First-principles data

Calculations on the etch step SF6(g) → F (on 1 Al) + SF5 (on 2 Ru), where the SF5 is held only through its F, with no bond from its S to the surface (SF6 breaking its S-F bond) on adsorbate-free RuAl(110) (surface area of 1.00 nm² per cell) with r²SCAN+rVV10 (remark: r2SCAN+rVV10's magnetism here may be an artefact) yield a change in zero-point energy from the adsorbed state to the transition state of -0.13 eV, a zero-point correction to the apparent activation barrier, measured from the separated reactants of -0.13 eV, a zero-point vibrational energy correction to the adsorption energy before reaction of 0 eV and a zero-point vibrational energy correction to the reaction energy, separated reactants to product of -0.15 eV. Calculations on CH₃NH adsorbed on the (010) surface of ScSi with mixed Sc/Si termination (lattice parameters c < a < b) with RPBE//rev-vdW-DF2 (remark: the same calculation in rev-vdW-DF2 missed its lab check) yield a formation energy relative to CH₄(g), NH₃(g) and H₂(g) of 0.29 eV. With r²SCAN+rVV10, we obtain for tris(acetylacetonato)ruthenium adsorbed on OH/NH-covered β-Si₃N₄(0001), with 6.0 OH nm⁻² and 6.0 NH nm⁻² (A = 1.50 nm² per cell) (remark: a lower, reacted state exists; the slab has a lower form) a change in the cell's dipole moment on adsorption (positive if its positive end points outward) of 1.04 e Å, a zero-point vibrational energy correction to E_ads of 0.03 eV and an entropy change on adsorption (harmonic approximation, 250 °C, 1 bar) of -230 J/(mol K). Calculations on interstitial N at the 1/2⟨111⟩ 71° mixed dislocation in Mo (space group Im-3m) (Burgers vector 1/2⟨111⟩, line along ⟨111⟩, glide plane (110), one defect per 8.1 Å of line) with DFT-PBEsol yield a shortest interatomic distance to N in the bulk crystal of 1.93 Å and a net charge on the nitrogen atom from Löwdin population analysis, in the bulk of -0.64 e. Calculations on the gas-phase ion-pair formation e⁻ + AlMe(NMe2)2 → Al(NMe2)2⁺ + CH3⁻ + e⁻ with B2GP-PLYP-D3(BJ)//ωB97X-D3(BJ) (remark: not checked against measurements) yield a thermodynamic threshold energy at 0 K of 9.79 eV. Calculations on the reaction Hf(hfac)4* → Hf vacancy + Hf(hfac)4(g) at a top Hf atom (originally bonded to 5 F and 1 O) on amorphous HfO₂ (6.7 F nm⁻²) (surface area of 1.19 nm² per cell) with RPBE//r²SCAN+rVV10 (remark: not checked against measurements; a state may be metastable; crowded by its periodic images; one patch of a glass that a learned potential made; the surface is metastable, as it has a lower form) yield an etch product desorption energy of -3.74 eV. With PBEsol ΔSCF on HSE06 geometries, we obtain for an Al atom (bonded to 4 O at 1.70 to 1.80 Å; 2.3 Å from the defect's centre; at the interface) at interstitial H (charge +1; 1.5 Å into the amorphous SiO2 from the interface) in a stack of amorphous Al₂O₃ film on amorphous SiO₂ (remark: atoms' shifts narrowly missed their lab check; one small model of the interface; includes a wider rearrangement of the stack; the frozen core made Al's shifts 12% off in test molecules) a final-state relaxation component of the aluminum 2p photoemission shift from the average line inside the amorphous Al₂O₃ before the defect is introduced of 0.27 eV. Calculations on Oᵢ in cubic aluminum (space group Fm3̄m, #225) (most favorable site, O 4-fold coordinated to Al, μ_O referenced to H₂O consumed and H₂ formed) with r²SCAN+rVV10 on rescaled r²SCAN geometries (remark: the same calculation in r2SCAN missed its lab check on heats of solution) yield a solution energy E_sol excluding zero-point energy of -1.15 eV and a solution energy including r2SCAN zero-point energy of -1.37 eV. Calculations on the reaction Ru(EtCp)2 → C14H17Ru* + H* (by C-H scission; Ru(EtCp)2 = bis(ethylcyclopentadienyl)ruthenium) at a full inhibitor layer of methoxytrimethylsilane (bound by SiMe3(OMe) → SiC4H11O* + ½ H2; 2.5 per nm²), less one molecule per cell, on bare Ru(0001) (1.57 nm² cell) with rev-vdW-DF2//r²SCAN+rVV10 (remark: not checked against measurements) yield an energy of the adsorbed products relative to the separated reactants of -0.62 eV. With HSE06 ΔSCF on r²SCAN geometries, we obtain for the N_O–V_O complex in A-lanthanum oxide (charge -1, on the O site with 6 La at 2.73 Å and the O site with 4 La at 2.37 to 2.45 Å, atom: O with 6 La at 2.65 to 2.83 Å and 1 N at 3.25 Å, 3.3 Å from the defect) (remark: such values missed their lab check) an O 1s BE shift referenced to the same crystallographic site in the pristine host of -0.16 eV and an O 1s core-level binding energy shift relative to the average over O sites in the perfect crystal of -0.43 eV. With HSE06 on r²SCAN geometries, we obtain for a Zn atom (neighbours O at 1.96, 1.96 and 2.08 Å; nearest metal Zn at 2.89 Å; 1.95 Å from the defect) at an O vacancy holding one H (charge 0; as H on metal; the missing O was bonded to 1 Ga and 2 Zn; nearest metals Ga at 1.8 Å, Zn at 1.9 Å, Zn at 2.1 Å, Zn at 2.8 Å and Zn at 3.8 Å) in InGaZnO₄ in a low-density amorphous state at 5.24 g/cm³ (remark: a learned potential made the glass; it may ionize in a larger cell; this form is never the stable one in HSE06) a local s spin magnetization inside the PAW sphere of 0.057 electrons, a p-projected spin density integrated over the atomic PAW sphere of 0.043 electrons and a n_d↑ − n_d↓ in the atom's PAW sphere of 0.005 electrons. With HSE06 on r²SCAN geometries, we obtain for In-doped β-Ga₂O₃ (C2/m, 8.33% of Ga sites substituted, 3.2×10²¹ cm⁻³) (neutral dopant in a periodic supercell, site coordinated by 6 O, undoped r2SCAN lattice parameters, without SOC) (remark: not checked against measurements) a free carriers per dopant in the host bands of 0.00, a theoretical bandgap of the undoped material of 4.151 eV and a theoretical HOMO–LUMO gap of the doped supercell over the sampled k-points of 4.195 eV. Calculations on oxygen vacancy (V_O) in amorphous indium gallium zinc oxide with In:Ga:Zn = 1:3:6 (avg. over sites) with HISS (remark: a learned potential made the glass; leaves out levels buried in the valence band, so may be too shallow; some of its traps are shallow in r2SCAN, and may ionise in a larger cell) yield an E_KS − E_CBM for the filled defect level, q = 0 of -2.26 eV. With optB88-vdW//rev-vdW-DF2, we obtain for the reaction RhCp(CO)2* → Rh(cyclo[CCHCHCHCH])(CO)2* + H* on Rh(111) precovered with 5.7 CO per nm² (1.57 nm² cell) (remark: the same calculation in rev-vdW-DF2 missed its lab check on clean surfaces' barriers; the barrier may be too high, as the path starts above the reactants' lowest state; the clean surface's value is doubtful; the clean surface's cell may differ in width) a transition-state energy relative to that on the clean surface, both referenced to the gas phase of -0.03 eV. With r²SCAN+rVV10, we obtain for BCl3 adsorbed on amorphous Al2O3 with 7.2 F per nm² (coverage 0.90 per nm², intact) (remark: not checked against measurements; partly dissociated, with a bond stretched by over 18%; one small patch, and a learned potential made the glass; the surface is metastable, as it has a lower form; at best metastable, as a reacted form is lower in r2SCAN+rVV10; a bond of the surface opens) an adsorption energy E_ads (negative = exothermic) of -1.53 eV. Calculations on the product complex of the gas-phase ligand exchange Al(N(CH3)2)3 + Al(CH3)3 → Al(N(CH3)2)2(CH3) + Al(N(CH3)2)(CH3)2 (singlet state) with ωB97X-D3(BJ) yield an entropy relative to the separated reactants at 298 K and 1 bar of -216.4 J/(mol K), a r(N–Al) for the extra bond linking the two reactants of 1.96 Å, a Mayer bond order of the extra nitrogen–aluminum bond connecting the two reactant fragments of 0.61 and a Hirshfeld fragment charge (first reactant) of 0.19 e. With DFT-PBEsol, we obtain for interstitial O in a stack of amorphous SiO₂ sandwiched between Mo(110) electrodes, with an excess of 1.8 O per nm² (d = 1.4 Å from the electrode's outermost plane, interface 2, 8.9×10¹³ cm^-2) (remark: one site in one model; includes a wider rearrangement of the stack; not checked against measurements) a formation energy with E_F at the electrode Fermi level, relative to O₂ molecules of -3.83 eV. With rev-vdW-DF2, we obtain for an ordered monolayer of the phosphonic acid C8H19O3P (R-PO(OH)2 → RPO3* + H2, R = octyl) on (111) face of bare gold (1-molecule cell, 4.58 molecules/nm²) (remark: without the herringbone reconstruction) a number of gauche defects in the chains of 0 per cell, an average number of bonds formed with the substrate of 3 per molecule and an average adsorbate–substrate bond length d(O–Au) of 2.13 Å. With ωB97M-V/SMD//B3LYP-D4, we obtain for the aqueous cleavage of the Si-N bond of Si(NH2)F2-NH2 (a cluster model of silicon nitride) by F⁻ (3 further explicit waters, etchant at 1 mol/L, associative path) (remark: this method missed its lab check; in ωB97M-V/SMD it lies below a neighboring minimum, so is no barrier from that side) a Gibbs free energy change at 25 °C from the separated reactants to the third transition state (2 H transfers) of 26.1 kJ/mol. With transition-state theory on HSE06-D3(BJ)//r²SCAN+rVV10, we obtain for the etch step (*Si)3Si(CH3) + H2O(g) + H2O(g) → (*Si)3Si(OH) + CH4(g) + H2O(g) (H2O replacing CH3, with a second H2O as the proton's relay) on (111)-oriented Si with 100% of its top-layer atoms carrying one CH₃ apiece (simulation cell of 1.15 nm²) (remark: r2SCAN+rVV10 missed its lab check on barriers) a decadic logarithm of the barrier-crossing rate constant in s⁻¹ from the adsorbed state at 25 °C of -47.3, a decadic logarithm of the barrier-crossing rate constant in s⁻¹ from the adsorbed state at 250 °C of -23.6 and a decadic logarithm of the barrier-crossing rate constant in s⁻¹ from the adsorbed state at 600 °C of -11.1. Calculations on Gd–Ti co-doped polar o-phase ZrO₂ (Pca2_1) with Gd on 6.25% and Ti on 3.12% of cation sites, compensated by vacancies on 1.56% of O sites (unstressed, one Zr₂₉Gd₂TiO₆₃ SQS, uniform polarization inversion, SA-type oxygen displacement across the cation planes, Pbcm structure on the path) with DFT (LDA) (remark: not checked against measurements) yield a polarisation switching barrier of 123.0 meV per formula unit, a total energy change on polarization reversal with the dopant configuration frozen of 6.3 meV per formula unit and a P_s along c (ΔP/2) of 67.2 μC cm⁻². Calculations on a C atom (bonded to 1 O at 1.48 Å and 3 Si at 1.89 to 1.91 Å; 0.8 Å into the 4H-SiC from the interface at the C face (000-1) of 4H-SiC) in a stack of SiO₂/4H-SiC (polar faces, model 3) with PBEsol ΔSCF on HSE06 geometries (remark: atoms' shifts narrowly missed their lab check; one small model of the interface) yield a core-level shift (CLS) of C 1s from its mean binding energy at interior sites of the 4H-SiC of 1.61 eV, an initial-state term of ΔE_B(C 1s) relative to the mean E_B inside the 4H-SiC of 1.37 eV and a ΔBE(C 1s) from final-state screening (vs. 4H-SiC interior average) of 0.24 eV. Calculations on the formation of Ti(CH₃)* and CH₃* from Ti(CH₃)₂* on (021)-oriented C49-TiSi₂ with silicon termination (axis convention a < c < b) with RPBE//rev-vdW-DF2 (remark: a bond is so stretched that an adsorbate may be little more than its pieces; the path may not begin at the reactant's pose; DFT didn't follow the whole path) yield an activation energy from the adsorbed reactant of 0.17 eV. Calculations on the AgF + F⁺ + 2e⁻ channel in the electron ionization of gas-phase AgF₂ with B2GP-PLYP-D3(BJ)//ωB97X-D3(BJ) (remark: not checked against measurements) yield a thermodynamic threshold energy at 0 K of 19.22 eV.